First-principles data

huntite-type NdGa$_{3}$B$_{4}$O$_{12}$, beryllium on the boron site ($\mathrm{Be_{B}}$), 9e Wyckoff site, (x, y, z) = (0.44, 0, 0.5) / r2SCAN with HSE06 band edges (remark: further charges may be stable) / zero-phonon line for electron capture in charge state 0: 5.26 eV / relaxation energy for electron capture in charge state 0: 1.25 eV / average phonon energy ⟨ħω⟩ for electron trapping at a defect of charge 0: 74 meV / lower limit on the Huang–Rhys factor for electron capture by a center of charge 0: 17.0 / classical barrier for nonradiative electron capture in the 0 charge state: 3.20 eV / PL peak position for radiative electron capture by the 0 charge state: 4.01 eV
lanthanum germanide LaGe (space group Cmcm), (0 2 1) face, La-terminated, with Ge beneath / r2SCAN meta-GGA / vacuum work function: 2.22 eV
zircon-type ZrSiO$_{4}$, niobium on the zirconium site ($\mathrm{Nb_{Zr}}$) / r2SCAN with HSE06 band edges / (0/1-) charge transition level above the VBM: 6.13 eV / (0/1-) charge transition level below the CBM: 0.31 eV
palladium vanadium sulfide PdV$_{2}$S$_{6}$ (space group C2/m) / r2SCAN+rVV10 / exfoliation energy (E$_{exf}$): 25.1 meV/Å² / energy per atom required to isolate a layer from the bulk: 77 meV/atom / monolayer DOS at E$_{F}$: 0.17 per eV per atom / energy overlap between the valence and conduction bands of a single layer: 0.46 eV / Φ$_{monolayer}$: 5.81 eV
LaAsTe (space group Pnma), (1 0 2) face, terminated by half a layer of As, with As beneath and, on the other side, terminated by half a layer of As, with Te beneath / r2SCAN+rVV10 / γ$_{avg}$: 0.86 J m-2 / average isotropic surface stress (positive = tensile): 0.2 N/m
aluminum arsenide AlAs, interstitial argon ($\mathrm{Ar_{i}}$) diffusion, neutral / r2SCAN meta-GGA / migration barrier in all three dimensions: 1.16 eV
cristobalite-type BAsO$_{4}$, arsenic-on-boron antisite defect ($\mathrm{As_{B}}$) / r2SCAN with HSE06 band edges (remark: further charges may be stable) / zero-phonon line for electron capture in charge state +1: 3.80 eV / relaxation energy for electron capture in charge state +1: 1.52 eV / average phonon energy ⟨ħω⟩ for electron trapping at a defect of charge +1: 78 meV / classical barrier for nonradiative electron capture in the +1 charge state: 0.85 eV / PL peak position for radiative electron capture by the +1 charge state: 2.28 eV / luminescence band width at 300 K for capture of an electron by the defect with charge +1: 0.85 eV
Ge, interstitial hydrogen ($\mathrm{H_{i}}$) / r2SCAN meta-GGA / (1+/1-) charge transition level above the VBM: 0.28 eV
antipolar orthorhombic HfO$_{2}$, oxygen vacancy defect ($\mathrm{Vac_{O}}$), Wyckoff position 8c at (0.0, 0.02, 0.74) / r2SCAN with HSE06 band edges (remark: further charges may be stable) / (2+/1+) charge transition level above the VBM: 3.77 eV / (2+/1+) charge transition level below the CBM: 2.20 eV / (1+/0) charge transition level above the VBM: 3.90 eV / (1+/0) charge transition level below the CBM: 2.07 eV / (0/1-) charge transition level above the VBM: 5.40 eV / (0/1-) charge transition level below the CBM: 0.57 eV
Pt4B3 (space group C2/c), (110) surface, ending in B over Pt and Pt / r2SCAN meta-GGA / outward displacement of the outermost B atoms relative to the slab centre: -0.49 Å
cobalt manganese oxide CoMn$_{2}$O$_{6}$ (space group P$\bar{3}$1m) / r2SCAN+U+rVV10 / cell volume per atom: 10.3 Å³ per atom
SrCaO2 (space group I41/amd), Cl on O's site / HSE06 hybrid DFT (remark: further charges may be stable) / (1+/0) charge transition level above the VBM: 5.00 eV / (1+/0) charge transition level below the CBM: 0.02 eV
barium strontium gold oxide BaSr$_{4}$Au$_{2}$O$_{8}$ (space group I4/mmm), fluorine on the oxygen site ($\mathrm{F_{O}}$), under the most favorable growth conditions for the defect / r2SCAN with HSE06 band edges / formation energy at the VBM for charge state +1: -0.15 eV / formation energy at the VBM for charge state 0: 1.71 eV / formation energy at the VBM for charge state -1: 3.30 eV
BaAs2O6 (space group C2/c), (010) surface, ending in 2 O over As / r2SCAN meta-GGA / outward displacement of the outermost O atoms relative to the slab centre: -0.06 Å
2H-WSe$_{2}$, vacancy-hydrogen pair ($\mathrm{Vac_{Se}}$–$\mathrm{H_{i}}$) / HSE06 hybrid DFT (remark: another spin is within 0.1 eV) / magnetic moment (q = -1): 2 μ_B
Cu2O (space group Pn-3m), S migration by the interstitial mechanism, cuprite, charge 0, unpaired electrons: 2 / r2SCAN meta-GGA / migration barrier in all three dimensions: 0.95 eV
sillimanite (Al2SiO5) (space group Pnma, orthorhombic), samarium atom occupying an aluminum lattice site, 4c site (0.15, 0.25, 0.36), most favorable growth conditions for this defect / r2SCAN with HSE06 band edges / formation energy at the VBM for charge state +1: 1.54 eV / formation energy at the VBM for charge state 0: 3.02 eV / formation energy at the VBM for charge state -1: 10.10 eV / formation energy at the VBM for charge state -2: 16.69 eV
Zn$_{2}$GeSiN$_{4}$ (space group P2$_{1}$), germanium vacancy defect ($\mathrm{Vac_{Ge}}$) / r2SCAN with HSE06 band edges / luminescence band width at 300 K for capture of an electron by the defect with charge +1: 0.61 eV
CuGa(Te$_{0.75}$Se$_{0.25}$)$_{2}$ (space group I$\bar{4}$2d), substitutionally disordered alloy / HSE06 hybrid DFT / computed band-gap energy: 1.19 eV
strontium vanadium oxide Sr$_{2}$V$_{2}$O$_{7}$ (space group C2/m), (0 1 0) face, Sr-terminated, with 2 O beneath, from the bulk band edges / HSE06 hybrid DFT / electron affinity: 1.31 eV
α-quartz SiO$_{2}$, nitrogen-copper pair ($\mathrm{N_{O}}$–$\mathrm{Cu_{i}}$) / HSE06 hybrid DFT (remark: the host may rearrange around N_O–Cu_i(-2)) / metastable (1-/2-) charge transition level above the VBM: 6.19 eV / metastable (1-/2-) charge transition level below the CBM: 1.59 eV
strontium sulfide SrS$_{2}$ (space group I4/mcm), (1 1 2) face, terminated by half a layer of Sr$_{2}$S$_{2}$, with S beneath, from the bulk band edges / HSE06 hybrid DFT / ionisation energy: 4.21 eV
NaGe2VO6 (space group C2/c), (110) surface, ending in GeO over O / r2SCAN+U / outward displacement of the outermost O atoms relative to the slab centre: -0.11 Å / outward displacement of the outermost Ge atoms relative to the slab centre: 0.21 Å
stibioclaudetite (SbAsO$_{3}$), selenium on the arsenic site ($\mathrm{Se_{As}}$) / r2SCAN+rVV10 with HSE06 band edges / luminescence band width at 300 K for capture of an electron by the defect with charge 0: 0.70 eV